L12 Mn3Ge (Pm-3m), biaxial ε_∥ = -1%, (001) plane
functional: HSEsol
remark: doubtful; without LO-TO splitting
highest optical phonon frequency at Γ: 235 cm-1

hexagonal LiICl2 (P63/mmc)
functional: PET-OMAD-S+D3(BJ) (machine-learned potential)
remark: without LO-TO splitting
highest optical phonon frequency at Γ: 312 cm-1

Ba2WO5 (Pnma), +3.6% uniaxial strain along [100], other dimensions held
functional: r²SCAN
remark: without LO-TO splitting
highest optical phonon frequency at Γ: 833 cm-1

hexagonal TiPtGa (P63/mmc)
functional: MACE-MPA-0 (machine-learned potential)
remark: without LO-TO splitting
highest optical phonon frequency at Γ: 224 cm-1

AgPdIn2Bi2 (F222)
functional: r²SCAN
remark: without LO-TO splitting
highest optical phonon frequency at Γ: 145 cm-1

SrRh2As2 (I4/mmm), +1.2% uniaxial strain along [001]
functional: HSE
remark: without LO-TO splitting
highest optical phonon frequency at Γ: 258 cm-1

hexagonal AuCuGa2O4 (P-6m2), in the AgCuGa2O4 lattice
functional: r²SCAN
remark: without LO-TO splitting
highest optical phonon frequency at Γ: 740 cm-1

orthorhombic copper germanium telluride (Imm2), biaxial ε_∥ = -1%, (010) plane
functional: GGA-PBEsol
remark: without LO-TO splitting
highest optical phonon frequency at Γ: 219 cm-1

orthorhombic Si2CN4 (Aea2), biaxial ε_∥ = -1%, (001) plane
functional: GGA-PBEsol
remark: without LO-TO splitting
highest optical phonon frequency at Γ: 2336 cm-1

tetragonal YRu2P2 (I4/mmm), under +2.25% shear between [100] and [001]
functional: r²SCAN
remark: without LO-TO splitting
highest optical phonon frequency at Γ: 415 cm-1

Ta2S5 (Cmmm)
functional: HISS
remark: without LO-TO splitting
highest optical phonon frequency at Γ: 416 cm-1

monoclinic HfSn2Se5Te (Cm), in the HfPt2Se5Te lattice
functional: rVV10
remark: without LO-TO splitting
highest optical phonon frequency at Γ: 227 cm-1

tetragonal SrNi2Si2 (I4/mmm), biaxial ε_∥ = -2.4%, (001) plane
functional: r²SCAN
remark: without LO-TO splitting
highest optical phonon frequency at Γ: 373 cm-1

tetragonal ordered Cs0.5K0.5HI2 (I422)
functional: SevenNet-0+D3(BJ) (machine-learned potential)
remark: without LO-TO splitting
highest optical phonon frequency at Γ: 658 cm-1

tetragonal TiCoSi (P4/nmm), pressure: 5 GPa
functional: HSE
remark: without LO-TO splitting
highest optical phonon frequency at Γ: 455 cm-1

monoclinic ordered Ga0.5Al0.5P0.75Sb0.25 (C2), in the Ga2Al2As3Sb lattice
functional: GGA-PBEsol
remark: without LO-TO splitting
highest optical phonon frequency at Γ: 379 cm-1